Calculated properties

At the MACE-MPA-0 (machine-learned potential) level, neutral V_Zn (site 3 of 4) in 8H-SZn (P6_3mc) (zinc-rich, 48 atoms/cell) shows an energy of formation of 3.9 eV.
According to PBEsol, neutral V_O (next to 1 Ti) in BaO3Ti (Pm) (calculated in a cell of 30 atoms) has a max. displacement of host atoms of 0.335 angstrom.
At the PBE+D3(BJ) level, neutral Te_i in Se3TaTeW (P3m1) (calculated in a cell of 24 atoms) shows a DOS near EF (about ±0.4 eV) of 0.293 states/eV per atom.
According to LDA, neutral V_Al (site 4 of 4) in Al4In2N5P (P3m1) (pure-element reservoirs, 36-atom supercell) (remark: doubtful: it includes the strain energy of another functional's geometry) has an energy of formation of 1.8 eV.
At the PBEsol level, SrZn5 (P6/mmm) shows an E_form of -0.2 eV per atom.
At the MACE-MPA-0 (machine-learned potential) level, the (110) NbRu2Ti surface (P4/mmm) (6.5 Å thick film) shows a surface energy of 2.2 J/m^2.
According to PBEsol, neutral V_Zr (site 1 of 2) in CrN5Zr4 (Immm) (calculated in a cell of 30 atoms) has a DOS near EF (about ±0.4 eV) of 0.285 states/eV per atom, a spin polarisation near the Fermi level of 1.73 %, a total spin magnetic moment of the cell of 7.921 μB and a maximum local spin moment of 2.257 μB.
At the PBEsol level, neutral O_i in C2GeSi2Sn (P3m1) (calculated in a cell of 24 atoms) shows a max. displacement of host atoms of 0.544 angstrom.
According to LDA, the (110) AlCo2Ti surface (P4/mmm) (6.2 Å thick film) has an E_vac − EF of 4.8 eV.
At the PBEsol level, neutral As_i in AsGa2P (P3m1) (calculated in a cell of 36 atoms) (remark: doubtful) shows a total spin magnetic moment of the cell of 0.499 μB and a maximum local spin moment of 0.087 μB.
According to PBEsol+D3(BJ), a 2D sheet of Bi6S5Se3Te (remark: doubtful) has a valence band maximum below the vacuum level of 6.0 eV.
According to PBE, the (101) L10 CoPt surface (8.7 Å thick film) has an E_vac − EF of 5.2 eV.
According to PBEsol, the (111) facet of diamond (C) (10.3 Å film with H-terminated surfaces) has a valence band maximum below the vacuum level of 3.5 eV.
According to revPBE, the (010) AlN4Sc2Y surface (Cm) (4.7 Å thick film) (remark: doubtful: it includes the strain energy of another functional's geometry) has a surface energy of 2.6 J/m^2.
At the PBE level, C2TiW (R-3m) shows a DOS near EF (about ±0.2 eV) of 0.310 states/eV per atom and an average Fermi velocity of 6.100 10⁵ m/s.
At the LDA level, rock-salt PSc shows a maximum phonon frequency at Γ (simulation cell) of 341.0 cm-1.